DFT results

rev-vdW-DF2 predicts that As2Sb2Se3Te3 (No. 160) has an average volume per atom of 27.6 Å³/atom.
GGA-PBEsol gives Al2Np (No. 227) an average volume per atom of 18.6 Å³/atom.
MACE-MPA-0 (machine-learned potential) predicts that Cd3Mg2SSe4 (R3m) has an average volume per atom of 28.2 Å³/atom.
rigid-ion Morse (force field) predicts that O4Sr3Zn (No. 38) has an average volume per atom of 20.2 Å³/atom.